Calculated properties

Task: estimate the transition-state theory on rev-vdW-DF2//r²SCAN+rVV10 result for tricarbonyl(trimethylenemethane)ruthenium adsorbed on clean (110) facet of Mo (1.12 nm² supercell, gas pressure 10 Pa) (remark: this method missed its lab check on desorption; the adsorbed molecule has a nearly broken bond).
Answer: log10 of the equilibrium fractional coverage of the molecular (non-dissociated) precursor state at 250 °C, ignoring its reactions 0.0

Q: What does transition-state theory on HSE06-D3(BJ)//r²SCAN+rVV10 give for butanethiol adsorbed on methylated a-SiO2 representing SiOCH, with surface densities of 2.8 nm⁻² for Si-CH3 and 1.4 nm⁻² for OH (1.45 nm² supercell, gas pressure 10 Pa) (remark: not checked against measurements; one patch of a glass that a learned potential made; the slab may have a lower form)?
A: The log10 of the equilibrium fractional coverage of the molecular (non-dissociated) precursor state at 250 °C, ignoring its reactions is -5.2.

Task: estimate the transition-state theory on r²SCAN+rVV10 result for RuO4 adsorbed on a full inhibitor layer of pivalic acid (bound by tBuCOOH + NH2* → C5H9O2* + NH3; 3.4 per nm²) on amorphous Si3N4 with 4.3 NH2 and 4.3 NH per nm² (1.16 nm² cell, gas at 10 Pa) (remark: not checked against measurements; its electronic state is in doubt; one patch of a glass that a learned potential made; the slab has a lower form; with estimated vibrations).
Answer: log10 of the equilibrium fractional coverage of the molecular (non-dissociated) precursor state at 250 °C, ignoring its reactions -8.9

Task: estimate the transition-state theory on optB88-vdW//r²SCAN+rVV10 result for tricarbonyl(trimethylenemethane)ruthenium adsorbed on a full inhibitor layer of trimethoxy(propyl)silane (bound by Si(nPr)(OMe)3 → SiC5H13O2* + CH2O* + ½ H2; 2.0 per nm²), less one molecule per cell, on bare W(110) (1.48 nm² cell, gas at 10 Pa) (remark: not checked against measurements; the adsorbed molecule has taken so much charge that it has all but reacted; the reference layer relaxed to a lower form; with estimated vibrations).
Answer: log10 of the equilibrium fractional coverage of the molecular (non-dissociated) precursor state at 250 °C, ignoring its reactions 0.0

Task: estimate the transition-state theory on r²SCAN+rVV10 result for (1-ethyl-1,4-cyclohexadiene)(ethylbenzene)ruthenium adsorbed on Si(100)-(2×1), with one H on each dimer atom (1.18 nm² cell, gas at 10 Pa) (remark: not checked against measurements).
Answer: log10 of the equilibrium fractional coverage of the molecular (non-dissociated) precursor state at 250 °C, ignoring its reactions -9.1

Q: What does transition-state theory on optB88-vdW//r²SCAN+rVV10 give for (ethylcyclopentadienyl)(pyrrolyl)ruthenium adsorbed on a-HfO2 (6.7 OH/nm²) (1.19 nm² supercell, gas pressure 10 Pa) (remark: not checked against measurements; one patch of a glass that a learned potential made)?
A: The log10 of the equilibrium fractional coverage of the molecular (non-dissociated) precursor state at 250 °C, ignoring its reactions is 0.0.

Q: What does transition-state theory on optB88-vdW//r²SCAN+rVV10 give for PCl3 adsorbed on amorphous Al2O3 with 7.2 OH per nm² (1.11 nm² cell, gas at 10 Pa) (remark: not checked against measurements; includes a surface proton's move; one patch of a glass that a learned potential made; the slab has a lower form)?
A: The log10 of the equilibrium fractional coverage of the molecular (non-dissociated) precursor state at 250 °C, ignoring its reactions is -5.8.

Q: What does transition-state theory on r²SCAN+rVV10 give for tetrakis(dimethylamido)hafnium adsorbed on a full inhibitor layer of 1-hexyne (bound by BuCCH → C6H9* + ½ H2; 6.3 per nm²) on clean (0001) facet of Ru (1.57 nm² supercell, gas pressure 10 Pa) (remark: not checked against measurements; with estimated vibrations)?
A: The log10 of the equilibrium fractional coverage of the molecular (non-dissociated) precursor state at 250 °C, ignoring its reactions is -9.9.